tetragonal CaLa2Au in P4mm, No. 99 was studied in r2SCAN, where its DOS at EF with SOC equals 0.90 per eV per atom.
monoclinic Fe2V2O7 in C2/m, No. 12 was studied in r2SCAN+U shifted to the HSE06 gap, where its refractive index n (λ → ∞) equals 2.39, its high-frequency dielectric constant equals 5.70, its index of refraction n for 589 nm light equals 2.44, its long-wavelength birefringence equals 0.153, its optical anisotropy Δn (589 nm) equals 0.217 and its direct absorption onset at α = 1 μm⁻¹ equals 1.49 eV.
triclinic AuNp(PO4)2 in P-1, No. 2 was studied in r2SCAN+U, where its saturation magnetic polarisation Js equals 0.11 T.
orthorhombic MnWO3F2 in Cmcm, No. 63 was studied in r2SCAN+U, where its density-of-states mass of conduction electrons equals 6.8 m_e, its effective density of states in the conduction band at 300 K equals 4.5e+20 per cm³, its E(next same-spin CB) − E(lowest CB) equals 0.00 eV, its effective mass of holes equals 6.1 m_e, its mdh* equals 6.6 m_e and its effective valence band density of states (300 K) equals 4.2e+20 per cm³.
tetragonal Fe3IrPd12 in P4/mmm, No. 123 was studied in r2SCAN, where its average volume of iron atoms by Bader partitioning equals 10.8 Å^3, its average volume of palladium atoms by Bader partitioning equals 15.3 Å^3 and its average volume of iridium atoms by Bader partitioning equals 16.6 Å^3.
monoclinic neodymium hydroxychloride (Nd(OH)2Cl) in P2_1/m, No. 11 was studied in r2SCAN, where its stiffness matrix element C11 equals 87.6 GPa, its stiffness matrix element C12 equals 42.7 GPa, its stiffness matrix element C13 equals 25.7 GPa, its stiffness matrix element C22 equals 137 GPa, its stiffness matrix element C23 equals 49.8 GPa and its stiffness matrix element C33 equals 100 GPa.
Within r2SCAN+rVV10, tetragonal Ba4SrCl10 in I4/m, No. 87 is found to have a conduction-band effective mass of 1.20 m_e.
monoclinic Na2LaBiO4 in P2/m, No. 10 was studied in r2SCAN, where its density-of-states mass of conduction electrons equals 0.55 m_e, its effective density of states in the conduction band at 300 K equals 1e+19 per cm³, its CB1–CB2 separation equals 1.56 eV, its effective mass of holes equals 1.2 m_e, its mdh* equals 1.7 m_e and its effective valence band density of states (300 K) equals 5.8e+19 per cm³.